According to r2SCAN, BiSbO₃ (Pna2₁) has a mean atomic volume of 17.7 Å^3/atom.

According to r²SCAN+rVV10, MgZn₃TeS₃ (Cm) has a G of 27 GPa and an elastic modulus of 72 GPa.

According to r2SCAN, the (201) surface of Hf2OsSi2 (P4/mbm) has a surface energy of 2.21 J m-2.

At the revTPSS level, PdIn₃ (Cmcm) shows a ΔHf of -0.31 eV atom⁻¹.